According to DFT (PBEsol), monoclinic SnCdO₂ (No. 6) has a computed minimum direct band gap of 1.477 eV.